DFT results

amorphous InGaZnO4 (cooled at 3 K/ps), Zn atom (bonded to 5 O at 1.89 to 2.33 Å), defect-free, quenched sample 5 by HSE06 on r2SCAN geometries (remark: such values missed their lab check; a learned potential made the glass) → quadrupole coupling C_Q of ⁶⁷Zn -32.6 MHz